Calculations on the Hᵢ–Cᵢ complex in 4H-silicon carbide (P6₃mc, no. 186) (4H polytype, charge -1, C1 symmetry, atom: the defect's C, with 1 H, 1 C and 2 Si as neighbours) with r²SCAN (remark: further local modes may be missing) yield a single-atom (Einstein) wavenumber (stiffest axis, with all other atoms held) of 1124 cm-1, a single-atom (Einstein) wavenumber (middle axis, with all other atoms held) of 990 cm-1 and a single-atom (Einstein) wavenumber (softest axis, with all other atoms held) of 663 cm-1.
Calculations on a free-standing (100) film of 6 cation layers cut from θ (C2/m) Al2O3 (indexed on a 11.8 × 2.9 × 5.6 Å cell, 2×1 cell, with 1 × (O replaced by 2 F) on each face per 33 Å² cell) with r2SCAN+rVV10 (remark: not checked against measurements) yield a mean bond length in cation layer 1 (counted from the surface, mean of both faces) of 1.795 Å, a mean bond length in cation layer 2 (counted from the surface, mean of both faces) of 1.850 Å and a mean bond length in cation layer 3 (counted from the surface, mean of both faces) of 1.850 Å.
With r2SCAN+rVV10, we obtain for a single Pt adatom on Ru(0001), with a quarter layer of O in hcp hollows (2×2) (without surface reaction) (remark: this method missed its lab check; the slab's magnetism may be an artefact) a binding energy against the free atom (positive if bound) of 4.89 eV.
Calculations on one Ta atom on free-standing pristine monolayer GaS with RPBE on r2SCAN+rVV10 geometries (remark: not checked against measurements; a lower state that displaces an atom of the sheet isn't counted) yield a barrier to pass through the sheet from its deepest site of 1.56 eV.